formula	case	functional	e33^clamped-ion [C/m2]	internal-strain term of e33 [C/m2]	unrelaxed-ion elastic constant C33 [GPa]
polar o-HfO<sub>2</sub> with 3.12% of the cations replaced by Mg and 1.56% of the O sites left vacant as compensation	single-domain (001) epitaxial film at -2% in-plane biaxial strain, single Hf<sub>31</sub>MgO<sub>63</sub> SQS, 1 ∥ long axis, 3 ∥ polarization defined relative to the fluorite phase	r2SCAN+rVV10	0.63	-1.27	466
AlN (wurtzite), In content 16.7% of cation sites	zero stress, one Al<sub>40</sub>In<sub>8</sub>N<sub>48</sub> special quasirandom structure (SQS), single-domain	r2SCAN+rVV10	-0.52	1.89	450
Ca-Sn co-doped wurtzite GaN with 8.33% Ca and 8.33% Sn on the cation sites	zero stress, one Ga<sub>40</sub>Ca<sub>4</sub>Sn<sub>4</sub>N<sub>48</sub> special quasirandom structure (SQS), single-domain	r2SCAN+rVV10	-0.78	1.79	407
Al<sub>0.83</sub>Sc<sub>0.17</sub>N (wurtzite), La content 16.7% of cation sites	zero stress, one Al<sub>32</sub>Sc<sub>8</sub>La<sub>8</sub>N<sub>48</sub> special quasirandom structure (SQS), single-domain	r2SCAN+rVV10	-0.63	2.54	350
Gd–Ge co-doped polar o-phase Hf<sub>0.5</sub>Zr<sub>0.5</sub>O<sub>2</sub> (Pca2_1) with Gd on 12.5% and Ge on 6.25% of cation sites, compensated by vacancies on 3.12% of O sites	0 GPa, Hf<sub>13</sub>Zr<sub>13</sub>Gd<sub>4</sub>Ge<sub>2</sub>O<sub>62</sub> quasirandom supercell, single configuration, single domain, 1-axis on the long axis, 3-axis on the polarization vector as defined from cubic fluorite	r2SCAN+rVV10	0.49	-1.14	421
polar orthorhombic (Pca21) ZrO2 with Mg on 3.12% of the cation sites and compensating vacancies on 1.56% of the O sites	(001) film at +3% biaxial strain, one quasi-random Zr31MgO63 cell, single domain, axis 1 the long one and 3 along the polarization as counted from fluorite	r2SCAN+rVV10	0.53	-2.87	390
polar o-Hf<sub>0.5</sub>Zr<sub>0.5</sub>O<sub>2</sub> with 6.25% of the cations replaced by Ca and 3.12% of the O sites left vacant as compensation	single-domain (001) epitaxial film at -2% in-plane biaxial strain, single Hf<sub>15</sub>Zr<sub>15</sub>Ca<sub>2</sub>O<sub>62</sub> SQS, 1 ∥ long axis, 3 ∥ polarization defined relative to the fluorite phase	r2SCAN+rVV10	0.58	-1.27	441
wurtzite AlN with Gd on 33.3% of the cation sites	stress-free, one quasi-random Al32Gd16N48 cell, single domain	r2SCAN+rVV10	-0.60	2.41	358
wurtzite ZnO with Cd on 8.33% of the cation sites	stress-free, one quasi-random Zn44Cd4O48 cell, single domain	r2SCAN+rVV10	-0.68	2.05	302
AlN (wurtzite), La content 8.33% of cation sites	(0001) film, biaxial strain ε = 0%, one Al<sub>44</sub>La<sub>4</sub>N<sub>48</sub> quasirandom cell, no domain walls	r2SCAN+rVV10	-0.54	2.04	430
polar o-Hf<sub>0.5</sub>Zr<sub>0.5</sub>O<sub>2</sub> with 6.25% of the cations replaced by Zn and 3.12% of the O sites left vacant as compensation	0 GPa, Hf<sub>15</sub>Zr<sub>15</sub>Zn<sub>2</sub>O<sub>62</sub> quasirandom supercell, single configuration, single domain, 1-axis on the long axis, 3-axis on the polarization vector as defined from cubic fluorite	r2SCAN+rVV10	0.55	-1.48	436
GaN (wurtzite), Y content 8.33% of cation sites	(0001) film, biaxial strain ε = -3%, one Ga<sub>44</sub>Y<sub>4</sub>N<sub>48</sub> quasirandom cell, no domain walls	r2SCAN+rVV10	-0.99	1.59	472